{"compound": "bare W(110) slab", "system": "surface W atom (bonded to H and 10 W, and to C of the adsorbate; level with the adsorbate-free surface's top heavy atom) beside intact adsorbed pyridine, adsorbed at an areal density of 0.88/nm²", "method": "r2SCAN on r2SCAN+rVV10 geometries", "Bader atomic charge q(W) in the electronic ground state [e]": 0.12, "final-state partial charge on W from Bader analysis, including the charge of the core hole [e]": -0.47}